## face-centered cubic elemental rhodium, vacancy-mediated Pt diffusion on the Rh sublattice, path: the lowest for long-range travel
r2SCAN results
remark: a rival form or path lies close; the same calculation in PBEsol missed its lab check
migration volume (positive if pressure raises the barrier): 3.0 Å^3
dE_m/dε for in-plane biaxial strain, (111) plane (ε > 0 in tension, min. over orientations): -94 meV/%
strain derivative of the migration barrier for biaxial strain in the (111) plane (tensile positive), maximum over orientations: -60 meV/%
min. dE_m/dε over orientations (uniaxial stress ∥ [100], tensile ε > 0): -132 meV/%
maximum strain derivative of the migration barrier over orientations, uniaxial stress along [100] (tensile strain positive): 35 meV/%

## monoclinic gallium sesquioxide, interstitial K (K(i)) diffusion, path: the lowest for long-range travel along one line, charge +1
HSE06 results
remark: a rival form or path lies close; not checked against measurements
migration volume (positive if pressure raises the barrier): -1.1 Å^3
strain derivative of the migration barrier for biaxial strain in the (001) plane (tensile positive): -214 meV/%
strain sensitivity of the diffusion (migration) barrier, ∂Em/∂ε, uniaxial stress along [100], tension positive: -85 meV/%

## diamond cubic elemental silicon (Fd-3m), interstitial Ga (Ga(i)) diffusion, path: the lowest for long-range travel, charge +1
PBEsol results
remark: the same calculation in r2SCAN missed its lab check
migration volume (positive if pressure raises the barrier): 2.2 Å^3
strain derivative of the migration barrier for biaxial strain in the (001) plane (tensile positive): -15 meV/%
min. dE_m/dε over orientations (uniaxial stress ∥ [110], tensile ε > 0): -60 meV/%
maximum strain derivative of the migration barrier over orientations, uniaxial stress along [110] (tensile strain positive): 46 meV/%

## ferroelectric orthorhombic hafnium(IV) oxide, interstitial C (C(i)) diffusion, path: the lowest for long-range travel along one line, charge -2
r2SCAN results
remark: a rival form or path lies close; not checked against measurements
migration volume (positive if pressure raises the barrier): 4.6 Å^3
strain derivative of the migration barrier for biaxial strain in the (001) plane (tensile positive): -178 meV/%
strain sensitivity of the diffusion (migration) barrier, ∂Em/∂ε, uniaxial stress along [100], tension positive: -25 meV/%